DFT results

At the r²SCAN+rVV10 level, vacancy-compensated Gd-doped Pca2₁ Hf0.5Zr0.5O2, Gd on 6.25% of cation sites and vacancies on 1.56% of O sites ((111) film, -3% biaxial strain, Hf15Zr15Gd2O63 SQS cell, homogeneous polarization switching with polar and spacer layers interchanged) (remark: 4f levels left out) shows a volume per cation site (at the transition state) of 33.19 Å³ and a calculated band gap (at the transition state) of 3.95 eV.
At the harmonic transition-state theory on r²SCAN+rVV10//rev-vdW-DF2 level, the reaction CH2CHCHCH2* → CH2CHCCH2* + H* on Mo(110) (remark: the same calculation in rev-vdW-DF2 missed its lab check on barriers) shows a log10 of the forward rate constant in s⁻¹ (200 °C) of 10.4, a log10 of the forward rate constant in s⁻¹ (300 °C) of 10.9, a log10 of the forward rate constant in s⁻¹ (400 °C) of 11.3, a log10 of the backward rate constant in s⁻¹ (300 °C, per site at unit coverages) of 4.6 and a log10 of the reaction probability per collision from the gas (300 °C) of 0.0.
At the RPBE//r²SCAN+rVV10 level, the reaction Si(nPr)(OMe)3 → Si(nPr)(OMe)2* + OMe* (Si(nPr)(OMe)3 = trimethoxy(propyl)silane) on bare W(110) (1.13 nm² cell) (remark: not checked against measurements) shows a reaction energy (from the separated reactants to the adsorbed products, with the surface annealed) of -0.66 eV.
According to RPBE on r²SCAN geometries, Ta on Ru's site at the top of the slip by 1/3[1-100] on (0001) in Ru (P63/mmc) (remark: not checked against measurements) has a segregation energy (on the site nearest the fault plane, negative if bound) of -0.326 eV.
At the HSE06-D3//r²SCAN+rVV10 level, C2H4 on fluorinated alpha-Al2O3(0001) with 15.3 bridge-bonded F per nm² (adsorbed as the whole molecule, 0.73 per square nanometre) (remark: not checked against measurements) shows an adsorption energy (negative if bound) of -0.21 eV.
At the B3LYP-D4/C-PCM level, the second transition state of the Si-N bond-breaking wet-etch reaction of Si(OH)2F-NHSiH3 (SiN_x cluster model) with aqueous OH⁻ (3 further explicit waters, etchant at 1 mol/L, associative path; at this point: H transfer) shows a Si-N distance (bond to the leaving group) of 1.907 Å and a magnitude of the imaginary frequency of 1026 cm-1.
At the RPBE//rev-vdW-DF2 level, the reaction Hf(N(CH3)2)(NH3)* → Hf(N(CH3)2)(NH2)* + H* on Hf/N-terminated HfN(100) (remark: the program warned about an electronic state; the barrier may be too low, as DFT didn't follow the whole path) shows an activation barrier from the adsorbed reactant of 0.26 eV.
According to r2SCAN meta-GGA, the oxygen monovacancy in the near-interface region of nitrogen-incorporated SiO2 on the 4H-SiC polar faces (nitrided SiO2/4H-SiC(0001) interface 1 (Si face), 4.6 Å into the a-SiO2, site coordinated by 2 Si) (remark: one site in one model; the same calculation in HSE06 missed its lab check) has an effective correlation energy U (charge +1) of -0.83 eV and an effective correlation energy U (charge 0) of 4.38 eV.
At the r²SCAN+rVV10 level, the ferroelectric orthorhombic phase of HfO2 with 50% Zr on cation sites, the dopants filling neighbouring cation layers perpendicular to [010] one after another (σ = 0, Hf16Zr16O64 cell, lowest unconstrained +P → −P path found for 32 f.u.) (remark: not checked against measurements) shows a switching barrier of 58.7 meV per formula unit.
At the DFT (PBEsol) level, Cu at the Σ5 symmetric tilt grain boundary on the (310) plane with [001] tilt axis in fcc Ir (area per solute atom of 0.94 nm²) (remark: only its sign in r2SCAN was checked against measurements) shows a Rice-Wang change in the work of separation per solute atom (negative if embrittling) (solute left where the cleavage finds it) of -0.36 eV.
According to ωB97M-V//ωB97X-D3(BJ), the gas-phase electron-impact dissociative ionization e + IrH2Cl → IrHCl⁺ + H + 2e (remark: not checked against measurements) has a thermochemical threshold energy at 0 K of 12.09 eV.
According to rev-vdW-DF2 with spin-orbit coupling, a parallel bilayer of GaSe in AbbA BccB stacking (sites lettered from the bottom, anions in capitals) (remark: not checked against measurements) has a calculated band gap of 1.35 eV.
At the r2SCAN meta-GGA level, vacancy-compensated Sc-doped Pca2₁ Hf0.5Zr0.5O2, Sc on 6.25% of cation sites and vacancies on 1.56% of O sites (stress-free cell, one SQS of composition Hf15Zr15Sc2O63, uniform +P to -P reversal, polar ↔ spacer layers) (remark: not checked against measurements) shows an energy of the reversed state relative to the start, with the dopants left in place of 12.8 meV per formula unit and a spontaneous polarization (half the charge switched along c) of 48.1 μC/cm².
According to r²SCAN-D4/SMD//B3LYP-D4, Si-Si cleavage by OH⁻(aq) in SiGe modeled as the Si(GeH3)2(OH)-SiH3 cluster (plus 3 explicit H2O, etchant conc. 1 M, proceeding associatively) (remark: this method missed its lab check) has a Gibbs energy of the product complex relative to the separated reactants (25 °C) of -94.8 kJ/mol.
According to transition-state theory on rev-vdW-DF2//r²SCAN+rVV10, the reaction [C2H3O2]* + Zr(NMe2)4 → NMe2* + [C2H3O2]Zr(NMe2)3* (Zr(NMe2)4 = tetrakis(dimethylamido)zirconium) at a full inhibitor layer of acetic acid (bound by AcOH + OH* → C2H3O2* + H2O; 4.5 per nm²), less one molecule per cell, on hydroxylated ZrO2(-111) in the monoclinic phase, with 4.5 bridging OH/nm² (surface cell area 1.33 nm², p = 10 Pa) (remark: not checked against measurements; from a constrained structure, not a true saddle; in the adsorbed product the ligand only bridges to the surface; the constraint may raise the top; the product can fall back, so it assumes a further step that takes 1 s; with estimated vibrations) has a log10 of the net rate per site in s⁻¹, ignoring competing reactions (150 °C) of -18.7, a log10 of the net rate per site in s⁻¹, ignoring competing reactions (250 °C) of -19.2 and a log10 of the net rate per site in s⁻¹, ignoring competing reactions (350 °C) of -19.5.
According to scalar-relativistic Hartree-Fock, an isolated pair of neutral Te and Ba atoms (lowest electronic state found, relative to the separate atoms) (remark: not checked against measurements) has an interaction energy (0.8 Å apart) of 816.7 eV, an interaction energy (0.9 Å apart) of 527.9 eV, an interaction energy (1 Å apart) of 347.8 eV, an interaction energy (1.1 Å apart) of 236.0 eV, an interaction energy (1.2 Å apart) of 164.6 eV and an interaction energy (1.3 Å apart) of 117.0 eV.
At the RPBE level, the Σ21 (111) twist grain boundary in rock-salt TiN (remark: not checked against measurements) shows a grain boundary energy of 1.538 J/m².
At the r2SCAN meta-GGA level, the Σ5 (310)[001] symmetric tilt CSL boundary in L1₂ Al3Sc with Sc substituted by Mn (area per solute atom of 1.06 nm²) (remark: not checked against measurements) shows a Rice-Wang change in the work of separation per solute atom (negative if embrittling) (solute at its most stable site on either fracture surface) of -0.25 eV, a change in the work of separation per area (solute at its most stable site on either fracture surface) of -0.04 J/m² and a free-surface segregation energy from a substitutional site in bulk Al3Sc (negative if bound) (solute at its most stable site on either fracture surface) of -0.65 eV.
According to r2SCAN meta-GGA, an N atom (bonded to 5 Ti at 2.04 to 2.16 Å; 4.0 Å from the defect's centre; in the electrode's outer plane) at Y on Al's site (3.6 Å into the amorphous Al2O3 from the electrode's outer plane) in a stack of amorphous Al2O3 capacitor with TiN(001) electrodes and 5.2 excess O atoms per nm² (remark: one small model of the interface; the stack has a lower, rebuilt form; includes a wider rearrangement of the stack; atoms move off their sites) has a Bader charge of N (ground state) of -1.66 e.
According to HSE06 hybrid DFT, interstitial F in amorphous In-Ga-Zn oxide (In:Ga:Zn = 4:2:3) (at a site where it rests at charge -1 as a fluoride ion, with F bonded to In at 2.25 Å, In at 2.28 Å, Zn at 2.29 Å, Fermi level at the conduction band minimum, against ½F2) (remark: a learned potential made the glass; not checked against measurements; one site in one model) has a formation energy (charge -1) of -3.03 eV.
At the TASK level, O vacancy with added N near the amorphous Al2O3/amorphous SiO2 interface (in the amorphous Al2O3, 0.6 Å away from interface 1) (remark: one site in one model; one charge is only metastable; an unsure charge correction; the same calculation in HSE06 missed its lab check) shows a transition level above valence band of amorphous Al2O3 (+3/+2) of -1.22 eV.
According to r²SCAN-D4/SMD//B3LYP-D4 with 12 explicit outer waters, the aqueous-phase conversion of [Ga(H2O)6]³⁺ to [Ga(SO3)(H2O)5]⁺ by uptake of SO3²⁻ and loss of H2O (ligand, in any protonation state: sulfite) (remark: the same calculation in ωB97M-V/SMD missed its lab check; the method's mean absolute error on like measurements is 1.9 log units) has a log10 of the binding constant at 25 °C of 9.0.
At the r²SCAN+rVV10//rev-vdW-DF2 level, the reaction C2H2* → 2 CH* on Si-terminated C54-TiSi2(111) (remark: not checked against measurements) shows a reaction energy (each species adsorbed separately) of 0.16 eV.
According to PBEsol on HSE06 geometries, the V(Ga)–O(N) pair in wurtzite GaN (charge 0, spin 1, about Cs symmetry, nucleus: Ga with 4 N at 1.87 to 1.99 Å, 3.3 Å from the atom with the most spin, mean of 2 alike) (remark: the ground state is unsure; the isotropic part lacks core polarization) has an isotropic ⁶⁹Ga hyperfine coupling a of -18.5 MHz and an axial ⁶⁹Ga hyperfine coupling b (A∥ = a + 2b) of -0.75 MHz.
According to DFT-LDA, Pca2₁ ZrO2 with 12.5% Y on cation sites and 6.25% F on anion sites (stress-free cell, one SQS of composition Zr28Y4O60F4, uniform +P to -P reversal, polar ↔ spacer layers) (remark: not checked against measurements) has a switching barrier of 79.7 meV per formula unit, an energy of the reversed state relative to the start, with the dopants left in place of 67.7 meV per formula unit and a spontaneous polarization (half the charge switched along c) of 50.9 μC/cm².
According to DD-RSH-CAM, the Ca(Si) defect in orthorhombic N2 O1 Si2 (Cmc21, orthorhombic) (remark: this charge state isn't settled) has a distance from the Ca atom to its nearest neighbour, O (charge -1) of 2.03 Å, a displacement of the Ca atom from the lattice site (charge -1) of 0.93 Å, a distance from the Ca atom to its nearest neighbour, O (charge -2) of 2.03 Å and a displacement of the Ca atom from the lattice site (charge -2) of 0.42 Å.
At the RPBE//r²SCAN+rVV10 level, the removal of one surface atom as NO(g) on initially bare cubic TaN(100), after replacing 10.4 N per nm² by O (0.77 nm² cell) (remark: not checked against measurements; a rebuilt layer, which a real surface needn't reach; an upper bound; r2SCAN+rVV10's magnetism here may be an artefact; the starting surface has a lower form) shows a removal energy (at the easiest site found, with any ligands taken from the surface) of 8.00 eV.
At the r²SCAN + Landauer transport level, the Σ33 (225)[1-10] symmetric tilt grain boundary in CsCl-type NiAl (remark: this method missed its lab check on pure metals' clean boundaries; a lower structure may exist; may depend on the cell's size) shows a specific resistance of 0.456 fΩ m², a mean electron reflection probability of 32.0 % and a Landauer conductance per area of 0.7010 ×10¹⁵ S/m².
According to PBE0-D3(BJ), the gas-phase reaction W(C2H4)(CO)5 → W(CO)5 + C2H4 (remark: this method missed its lab check) has a bond dissociation enthalpy at 298 K of 142.6 kJ/mol and a reaction entropy at 298 K and 1 bar of 159 J/(mol K).
According to transition-state theory on rev-vdW-DF2//r²SCAN+rVV10 (no better than guessing on published processes), the initial uptake of bis(ethylcyclopentadienyl)ruthenium after the inhibitor diethyl sulfide (100 Pa; a full layer wherever it stays) on bare Ru(0001) versus methylated amorphous SiO2 (a model of SiOCH), with 2.8 Si-CH3 and 1.4 OH per nm² (precursor at 10 Pa) (remark: this method missed its lab check on sticking probabilities; first steps on ideal surfaces, not a film's selectivity; one patch of a glass that a learned potential made; the limits are for a further step that takes 1 s or no time; the slab may have a lower form; this approach missed its lab check on selectivity; uptake on Ru(0001) is rough; uptake on SiOCH may be too high) has a lower limit of log10 of the uptake rate on Ru(0001) over that on SiOCH (150 °C) of 6.0 and a upper limit of log10 of the uptake rate on Ru(0001) over that on SiOCH (150 °C) of 9.0.
According to harmonic transition-state theory on rev-vdW-DF2, the elementary step RhO(hfac)* → hfac* + RhO* over Rh(111) (hfac: hexafluoroacetylacetonate) (remark: this method missed its lab check on barriers) has a log10 of the forward rate constant in s⁻¹ (200 °C) of 5.1, a log10 of the forward rate constant in s⁻¹ (300 °C) of 6.5, a log10 of the forward rate constant in s⁻¹ (400 °C) of 7.5 and a log10 of the backward rate constant in s⁻¹ (300 °C, per site at unit coverages) of 11.1.
According to CCSD(T)//ωB97X-D3(BJ), the gas-phase dissociative ionization e⁻ + IrFCl2 → IrCl2 + F⁺ + 2 e⁻ (remark: not checked against measurements) has a thermochemical threshold energy at 0 K of 20.48 eV.